formula; method; remark; result
MoOBr adsorbed on the Mo (111) facet; rev-vdW-DF2; -; "shortest bond from adsorbate Mo to surface Mo 2.53 Å; shortest bond from adsorbate Br to surface Mo 2.63 Å; shortest bond from adsorbate O to surface Mo 2.06 Å; Mo-Br bond length within the adsorbate 2.57 Å; Mo-O bond length within the adsorbate 1.96 Å"
MoO(HCl)(NH) on Mo/N-terminated β-Mo₂N(001); rev-vdW-DF2; some starts fell apart, so it may be short-lived; "shortest bond from adsorbate Mo to surface Mo 2.66 Å; shortest bond from adsorbate N to surface Mo 2.07 Å; shortest bond from adsorbate O to surface Mo 1.99 Å; Mo-Cl bond length within the adsorbate 2.72 Å; Cl-H bond length within the adsorbate 1.29 Å; Mo-N bond length within the adsorbate 1.92 Å"